First-principles data

## Y2S2Te (P-3m1)
HSE06 results
computed band gap: 2.44 eV